DFT results

formula & space group & functional & remark & result \\
\hline
CdTe (110)/ScPdSb (110) & - & r²SCAN+rVV10 & - & work of separation 1.47 J/m²; shortest distance across 2.77 Å; interface dipole -0.140 eV \\
RuAl₂ (111)/zinc-blende BN (110) & - & r²SCAN+rVV10 & - & work of separation 1.67 J/m²; shortest distance across 1.89 Å; interface dipole -0.450 eV \\
Sr₃SnO (100)/MgGeAs₂ (001), fit 2 & - & r²SCAN+rVV10 & this method failed a lab check: work of separation & work of separation 1.74 J/m² \\
YAs on CdZnTe2(110) & - & r²SCAN with HSE06 band edges & this method failed a lab check: a barrier's change between two contacts on one III–V crystal; this method failed a lab check: a barrier's change between two nitrides or other such compounds on Si or Ge & electron barrier 0.461 eV; hole barrier 1.02 eV \\
Tb (101̄1)/NaH (100) & - & r²SCAN+rVV10 & - & shortest distance across 2.20 Å; interface dipole 2.28 eV \\
Ag (110)/InGa₃N₄ (010) [wurtzite (11-20)] & - & r²SCAN+rVV10 & - & shortest distance across 2.21 Å; interface dipole -0.198 eV \\
CoTa₂Si₂ & C2/m & r2SCAN & - & shear modulus 129 GPa; Young's modulus 325 GPa \\
trigonal Pr₂O₃ (0001)/SnO₂ (100), fit 3 & - & r²SCAN+rVV10 & - & work of separation 1.74 J/m²; shortest distance across 1.97 Å; interface dipole -2.24 eV \\
Pa-3 MgTe2(110) on Pnma Sb2Se3(100) & - & r²SCAN+rVV10 with HSE06 band edges & - & valence offset (film less substrate) 0.400 eV; conduction offset (film less substrate) 0.802 eV \\
Rh (111)/MgO (001) (rock salt type) interface & - & r²SCAN+rVV10 with HSE06 band edges & - & electron barrier 3.85 eV \\
Th (111) contact to SiC₂N₄ (111) & - & r²SCAN+rVV10 with HSE06 band edges & this method failed a lab check: a barrier's change between two metals on one substrate & electron barrier 2.04 eV; hole barrier 3.52 eV \\
Lu/InAs (110) Schottky contact & - & r²SCAN with HSE06 band edges & this method failed a lab check: a barrier's change between two contacts on one III–V crystal; this method failed a lab check: a barrier's change between two nitrides or other such compounds on Si or Ge & electron barrier -0.392 eV; hole barrier 0.641 eV \\
KPrTe₂ (101̄4)/PbS (100) & - & r²SCAN+rVV10 & - & work of separation 0.474 J/m²; shortest distance across 3.00 Å; interface dipole 0.148 eV \\
Ni₂Si/ZnTe (001) Schottky contact & - & r²SCAN with HSE06 band edges & this method failed a lab check: a barrier's change between two contacts on one III–V crystal; this method failed a lab check: a barrier's change between two nitrides or other such compounds on Si or Ge & electron barrier 1.36 eV; hole barrier 0.600 eV \\
Nb (100)/KLaO₂ (101̄4) & - & r²SCAN+rVV10 & - & shortest distance across 2.06 Å; interface dipole 3.03 eV \\
β-Al₀.₅In₀.₂₅Ga₁.₂₅O₃/β-(AlₓGa₁₋ₓ)₂O₃ (x = 0.25) heterojunction on β-Al₀.₅Ga₁.₅O₃(001) & - & a dielectric-dependent hybrid+SOC & this method failed a lab check: barrier for holes & hole barrier from the first layer into the second 0.0671 eV \\